{"compound": "cubic Y2O3", "system": "iridium atom occupying an yttrium lattice site, substitutional site 8a, coordination number 6 with O ligands, mean bond length at the site 2.28 Å", "method": "r²SCAN", "remark": "the spin is unsure", "μ_Ir in the PAW sphere at defect charge state q = +3 [Bohr magnetons]": 1.64, "μ_Ir in the PAW sphere at defect charge state q = +2 [Bohr magnetons]": 1.27, "μ_Ir in the PAW sphere at defect charge state q = +1 [Bohr magnetons]": 0.72, "μ_Ir in the PAW sphere at defect charge state q = -1 [Bohr magnetons]": 0.80}
{"compound": "monoclinic ZrO2", "space_group": "P21/c", "system": "Ir on Zr's site", "method": "r²SCAN", "remark": "the spin is unsure", "μ_Ir in the PAW sphere at defect charge state q = +2 [Bohr magnetons]": 1.57, "μ_Ir in the PAW sphere at defect charge state q = 0 [Bohr magnetons]": 0.72}
{"compound": "4H-SiC", "system": "iridium atom occupying a silicon lattice site, Wyckoff 2b site, 4-fold coordinated by C, mean neighbour distance 1.89 Å", "method": "r²SCAN", "remark": "the spin is unsure", "μ_Ir in the PAW sphere at defect charge state q = -2 [Bohr magnetons]": 1.15}
{"compound": "ZrSiO4", "space_group": "I41/amd", "system": "Ir on Zr's site", "method": "r²SCAN", "remark": "the spin is unsure", "μ_Ir in the PAW sphere at defect charge state q = 0 [Bohr magnetons]": 0.66}